Formula & System & Theory & Remark & Result \\
\hline
Ga diffusion along the Σ3 (111)[1-10] symmetric tilt grain boundary in fcc Cu & - & DFT (PBEsol) & the same calculation in r2SCAN missed its lab check & E$_{a}$ along [1-10], with any defect formation energy included 1.95 eV; E$_{a}$ along [11-2], with any defect formation energy included 1.95 eV; activation energy difference relative to bulk diffusion, along the easiest direction -0.02 eV; activation energy in the easiest direction minus the bulk value, plus the segregation energy -0.02 eV \\
Mn diffusion along the coherent interface of Cu(111) with two sheets of h-BN & domain-matched at 1:1 surface unit cells, 0° twist, BN carrying strains of 0.7% and 0.7% & rev-vdW-DF2 & the same calculation in r2SCAN missed its lab check; an idealized interface & E$_{a}$ along [-101], with any defect formation energy included 1.49 eV; E$_{a}$ along [1-21], with any defect formation energy included 1.49 eV; activation energy difference relative to bulk diffusion, along the easiest direction -0.32 eV; activation energy in the easiest direction minus the bulk value, plus the segregation energy -0.32 eV \\
H diffusion along the coincidence interface of Cu(111) with Ta-terminated trigonal Ta2N(0001) & domain-matched at 13:9 surface unit cells, 13.9° twist, Ta$_{2}$N carrying strains of -1.2% and -1.2% & RPBE & the same calculation in r2SCAN missed its lab check; an idealized interface & E$_{a}$ along [-101], with any defect formation energy included 0.49 eV; E$_{a}$ along [1-21], with any defect formation energy included 0.49 eV; activation energy difference relative to bulk diffusion, along the easiest direction 0.18 eV; activation energy in the easiest direction minus the bulk value, plus the segregation energy -0.37 eV \\
H diffusion along the coincidence interface of Ru(0001) with TiN(001) & domain-matched at 16:11 surface unit cells, 4.3° twist, TiN carrying strains of 3.1% and -0.2% & DFT (PBEsol) & the same calculation in r2SCAN missed its lab check; an idealized interface & E$_{a}$ along [2-1-10], with any defect formation energy included 0.52 eV; E$_{a}$ along [01-10], with any defect formation energy included 0.52 eV; activation energy difference relative to bulk diffusion, along the easiest direction -0.07 eV; activation energy in the easiest direction minus the bulk value, plus the segregation energy -0.21 eV \\
B diffusion along the (21-31) twin boundary in hcp Ru & - & DFT (PBEsol) & the same calculation in r2SCAN missed its lab check & E$_{a}$ along [-12-1-3], with any defect formation energy included 1.13 eV; activation energy including any defect formation (in the plane, perpendicular to [-12-1-3]) 2.50 eV; activation energy difference relative to bulk diffusion, along the easiest direction -0.68 eV; activation energy in the easiest direction minus the bulk value, plus the segregation energy -3.14 eV \\
H diffusion along the coincidence interface of Ir(111) with Ta-terminated WC-type TaN(0001) & domain-matched at 16:13 surface unit cells, 13.9° twist, TaN carrying strains of 2.7% and 2.7% & r2SCAN meta-GGA & this method missed its lab check; an idealized interface & E$_{a}$ along [-101], with any defect formation energy included 1.25 eV; E$_{a}$ along [1-21], with any defect formation energy included 1.25 eV; activation energy difference relative to bulk diffusion, along the easiest direction 0.94 eV; activation energy in the easiest direction minus the bulk value, plus the segregation energy -0.38 eV \\
Sn diffusion along the Σ11 symmetric tilt grain boundary of fcc Ir with boundary plane (113) and tilt axis [1-10] & - & DFT (PBEsol) & the same calculation in r2SCAN missed its lab check & E$_{a}$ along [1-10], with any defect formation energy included 2.78 eV; E$_{a}$ along [33-2], with any defect formation energy included 3.85 eV; activation energy difference relative to bulk diffusion, along the easiest direction -1.43 eV; activation energy in the easiest direction minus the bulk value, plus the segregation energy -1.90 eV \\
Rh self-diffusion along the coincidence interface of Rh(111) with N-terminated wurtzite AlN(000-1) & domain-matched at 4:3 surface unit cells, 30° twist, AlN carrying strains of -0.1% and -0.1% & RPBE & the same calculation in r2SCAN missed its lab check; an idealized interface & E$_{a}$ along [-101], with any defect formation energy included 1.85 eV; E$_{a}$ along [1-21], with any defect formation energy included 1.85 eV \\